Simulation summary

r2SCAN+U predicts that CsK2CeF6 [R3] has a magnetisation of 0.052 T.